Simulation summary

| Formula | Symmetry | System | Functional | Remark | Result |
|---|---|---|---|---|---|
| WV2 | Fd-3m | fixed TaV2 cell | mBEEF | - | density of states within about 0.2 eV of the Fermi energy 0.539 states/eV per atom |
| ZnHfO3 | R3c | -0.75% uniaxial strain along [1-100] | DFT-r2SCAN | - | strain-induced change in total energy 0.463 meV/atom; σ_uniaxial (tensile > 0) -1.714 GPa |
| BeZn3SSe3 | P3m1 | - | SCAN+rVV10 | - | directional harmonic mean hole mass ⟨1/m_h*⟩⁻¹ 0.389 m_e |
| Ir2GaAl | P4/mmm | on the lattice of Co2GaAl | DFT-r2SCAN | - | density of states within about 0.2 eV of the Fermi energy 0.205 states/eV per atom; mean Fermi velocity ⟨v_F⟩ 4.260 10⁵ m/s |
| Sc4SbGaN2 | P-6m2 | - | DFT-PBEsol | - | C33 223.2 GPa; C44 72.96 GPa; Poisson's ratio (Voigt–Reuss–Hill average) 0.239; polycrystalline longitudinal sound velocity 6.465 km/s; speed of sound (shear waves, polycrystal) 3.785 km/s; Debye temperature Θ_D from the average sound velocity 496.8 K |
| silver(I) cyanide | P6mm | - | HSE06+D3 | - | computed electronic band gap 3.36 eV |
| La2Rh4Zn5In | Cmmm | - | DFT-PBEsol | doubtful: the cell and its end members may not have kept one structure | E_mix (ref. LaRh2Zn3 and LaRh2In3, both P6/mmm) 5.147 meV/atom |
| BaFe2PAs | I4mm | uniaxial ε_[100] = +1.5%, ε_⊥ = 0 | DFT-r2SCAN | - | mean NN distance 2.449 Å; shortest As–neighbor distance in the first coordination shell 2.302 Å; distance from As to its farthest first-shell neighbor 2.314 Å |
| CsAcF4 | P4/mmm | +2% uniaxial strain along [001] | DFT-r2SCAN | - | lowest optical-branch frequency at the BZ center (negative for an imaginary mode) 59.51 cm-1; mean clamped-ion dielectric constant 2.254; isotropically averaged refractive index n(λ → ∞) 1.501; double refraction (n_e − n_o) -0.008 |
| PbGe3O8 | P2/m | - | r²SCAN+rVV10 | - | formation energy from the elements -1.60 eV/atom |
| Al6N2P2SbAs | P1 | - | DFT-PBEsol | - | atomic volume 17.7 Å³/atom |
| LaScCN2O2 | P3m1 | - | DFT-PBEsol | doubtful | directional harmonic mean hole mass ⟨1/m_h*⟩⁻¹ 1.351 m_e |
| BaO3 | Aea2 | - | DFT-HSE06 | - | computed lowest direct bandgap 4.318 eV |
| MgZnTe2 | P-4m2 | ε_[001] = +1.2%, uniaxial | TM | - | atomic volume 30.5 Å³/atom |
| K2GeH6 | Fm-3m | - | DFT-r2SCAN | - | directional harmonic mean hole mass ⟨1/m_h*⟩⁻¹ 0.937 m_e |
| K2Au2ICl3 | Cm | - | DFT-PBEsol | - | computed electronic band gap 3.05 eV |